Computed values

| compound | space group | system | method | remark | typical distance from Ti to the nearest Ti [Å] | typical distance from Ti to the nearest Si [Å] | typical distance from Si to the nearest Si [Å] |
|---|---|---|---|---|---|---|---|
| TiSi | Pnma, orthorhombic | random substitution of titanium by silicon, c = 12.0/100 per lattice site, or 24% relative to Ti sites only | DFT-PBEsol | the lattice partly rebuilt itself on relaxing | 3.13 | 2.53 | 2.38 |